Q: What does transition-state theory on optB88-vdW//r²SCAN+rVV10 give for the reaction Si-H* + AcOH → Si-OAc* + H2 (AcOH = acetic acid) on Si(100)-(2×1), with one H on each dimer atom (1.18 nm² cell, gas at 10 Pa) (remark: r2SCAN+rVV10 missed its lab check on sticking probabilities)?
A: The Arrhenius activation energy for reaction from the adsorbed state (250 °C) is 0.99 eV, the log10 of the first-order rate constant for reaction of the adsorbed species, in s⁻¹, at 250 °C is 2.3, the log10(k_−1/s⁻¹) for the reverse step at 250 °C is -5.5 and the lg of the reactive collision probability at the surface at 250 °C is -10.6.